{"formula": "clean copper (110) surface", "case": "reaction HfCl4 → HfCl3* + Cl* at a full inhibitor layer of butanethiol (bound by BuSH → C4H9S* + ½ H2; 5.6 per nm²), less one molecule per cell,, 1.08 nm² supercell, gas pressure 10 Pa", "xc": "transition-state theory on r2SCAN+rVV10", "remark": "not checked against measurements; from a constrained structure, not a true saddle; the inhibitors move aside, over an unknown barrier; the top may be a constrained point on the way into the layer; with estimated vibrations", "log10 of the forward prefactor in s⁻¹ at 250 °C, with the adsorbed state as the initial state": 12.6, "log10(k/s⁻¹) from the adsorbed state at 250 °C": 3.1}